{"formula": "ordered Hf0.5Zr0.5Ag", "sg": "#99", "case": "(110) surface, d_slab = 7.3 Å", "xc": "v2-sregTM", "E_vac − E_F [eV]": 4.23}
{"formula": "ZrNb2C3", "sg": "#71", "case": "(010) surface, d_slab = 4.5 Å", "xc": "HSE06", "E_vac − E_F [eV]": 3.09}
{"formula": "MoSi2-type OsAl2", "case": "(001) surface, d_slab = 8.3 Å", "xc": "PBEsol", "E_vac − E_F [eV]": 3.18}
{"formula": "NaCl-type gallium(II) telluride", "case": "(110) surface, d_slab = 6.1 Å", "xc": "HSE06", "remark": "doubtful", "E_vac − E_F [eV]": 4.67}